{"compound": "ZrSi2O6", "space_group": "C222", "system": "+2.4% biaxial strain in the (001) plane, other dimensions held", "method": "HSE06@PBE", "calculated E_g (direct) [eV]": 6.867}
{"compound": "Ge4InBi3Te10", "space_group": "Pm", "method": "r2SCAN0", "remark": "doubtful", "calculated E_g (direct) [eV]": 1.766}
{"compound": "InAlN2", "space_group": "P-6m2", "system": "at 4 GPa", "method": "GGA-PBE", "calculated E_g (direct) [eV]": 1.326, "experiment": "Al0.5In0.5N (alloy, wurtzite, P63mc): optical gap = 2.56 eV (film, sputtered on sapphire, degenerate n-type 10^20-10^21 cm-3, Burstein-Moss shifted)"}
{"compound": "Sr2ZrTiO6", "space_group": "I4/m", "system": "(001) plane strained biaxially by +1.5%, remaining dimensions unchanged", "method": "optB88-vdW", "calculated E_g (direct) [eV]": 2.509}